Computed values

| Crystal | Space group | System | Method | Remark | Result |
|---|---|---|---|---|---|
| tetragonal VMoC | I-4m2, No. 119 | W dopant on a Mo site, 25% W doping | DFT (PBE) | - | average DOS within approximately ±0.4 eV of the Fermi level 0.717 states/eV per atom |
| marcasite iron ditelluride | - | neutral interstitial Te, 24-atom supercell, Fe-rich conditions | r2SCAN meta-GGA | doubtful: it includes the strain energy of another functional's geometry | defect formation energy 6.6 eV |
| baddeleyite-type NbNO(010) surface | - | 5.0 Å thick | DFT (PBEsol) | - | electron affinity χ 2.3 eV |
| hexagonal HfMoN2 | P-6m2, No. 187 | - | DFT (PBE) | doubtful: it includes the strain energy of another functional's geometry | ΔH_f -1.1 eV atom⁻¹ |